Calculated properties

Co2ScBSi (I4mm) was studied in PBEsol+DMFT, where its calculated bandgap energy equals 0.00 eV.
Ga5InAs3Sb3 (P3m1) (ε_biax = +2.4% in the (0001) plane) was studied in PET-MAD-S 1.6 (machine-learned potential), where its wavenumber of the lowest-lying optical phonon at the Brillouin zone centre (negative if imaginary) equals 31.57 cm-1.